With DFT (r2SCAN), we obtain for the (110) surface of LaFe4P12 in Im-3 (ending in P over 2 P) a work function of 4.59 eV.

Calculations on the (010) surface of Sc3CuO in Cmcm (ending in half a plane of Sc over 2 O) with DFT (r2SCAN) yield a work function of 2.89 eV.

With r2SCAN+rVV10, we obtain for a (001) slab of In2GeTe4 in I-42m, #121 (terminated by half a layer of Ge, with 2 Te beneath) a work function of 4.62 eV.

Calculations on the (100) surface of Zr2FeNiIr2Al2 in P-4m2 (ending in ZrFeIrAl over ZrNiIrAl) with DFT (r2SCAN) yield a work function of 4.21 eV.

With DFT (r2SCAN), we obtain for a (111) slab of PrV2Al20 in Fd-3m, #227 (terminated by 3 Al, with VAl3 beneath) a work function of 4.35 eV.

Calculations on a (0001) slab of EuCdSn in P6_3mc, #186 (Cd-terminated, with Sn beneath) with DFT (r2SCAN) yield a work function of 4.16 eV.

Calculations on a (010) slab of EuAuIn2 in Cmcm, #63 (Eu-terminated, with 2 In beneath) with DFT (r2SCAN) yield a work function of 3.00 eV.

With DFT (r2SCAN), we obtain for a (111) slab of Ba7Al4Ge9 in Fmm2, #42 (Ge-terminated, with Ge and Ge beneath) a work function of 3.62 eV.

With DFT (r2SCAN), we obtain for a (100) slab of Ge3Se4 in C2/m, #12 (Ge-terminated, with 2 Se beneath) a work function of 4.71 eV.

With DFT (r2SCAN), we obtain for a (0001) slab of MnCoGe in P3m1, #156 (Mn-terminated, with Co beneath) a work function of 3.58 eV.

With DFT (r2SCAN), we obtain for a (001) slab of CaBi2RhO6 in P2_1/c, #14 (terminated by half a layer of BiO, with BiO beneath) a work function of 3.85 eV.

With DFT (r2SCAN), we obtain for a (10-11) slab of LaMgCu2 in P6_3/mmc, #194 (La-terminated, with Cu beneath) a work function of 2.42 eV.

With r2SCAN+rVV10, we obtain for a (10-11) slab of Y4Se2S in R-3m, #166 (Y-terminated, with Se and Y beneath) a work function of 3.01 eV.

Calculations on a (101) slab of Co4Si in I4/m, #87 (Co-terminated, with Si beneath) with DFT (r2SCAN) yield a work function of 4.16 eV.

With DFT (r2SCAN), we obtain for the (10-10) surface of LaRu3B2 in P6/mmm (ending in LaRu over B) a work function of 3.60 eV.

Calculations on the (100) surface of Mg4RhCu in I422 (ending in half a plane of RhCu over 2 Mg) with DFT (r2SCAN) yield a work function of 3.85 eV.